Simulation summary

We ran harmonic transition-state theory on RPBE//rev-vdW-DF2 on the reaction Ru(CH2CHCH2)2(cod)* → Ru(CH2CHCH2)(cod)* + CH2CHCH2* on Ru(0001) precovered with 7.5 NH per nm² (1.59 nm² cell, cod: 1,5-cyclooctadiene) (remark: the layer has a lower arrangement that the search missed; may be too fast, as any rise to the separated fragments isn't counted) and found that its log10 of the reaction probability per collision from the gas (300 °C, if the layer doesn't block it) is -22.7.